According to GFN1-xTB (tight binding), monoclinic Ga5ScN6 (#8) has a min. optical phonon freq. at Γ (imag. as negative) of 71.42 cm^-1.

According to PBE+D3(BJ), KSr2AsBr2 (P-6m2) has a min. optical phonon freq. at Γ (imag. as negative) of 48.66 cm^-1.